Calculated properties

Compound  System  Functional  Remark  Bond length O-Mo [Å]  Shortest bond length O-Mo (to the surface) [Å]  Longest bond length O-Mo (to the surface) [Å]  Height above the adsorbate-free surface's top heavy atom [Å]
Mo(110), with half a layer of O in threefold hollows (2×1)  O atom (bonded to Mo, and to 3 Mo of the surface) of intact adsorbed MoOCl4, coverage 0.89 per nm²  r2SCAN+rVV10  partly dissociated, with a bond stretched by over 18%; at best metastable, as a reacted form is lower  2.06  2.05  2.22  0.2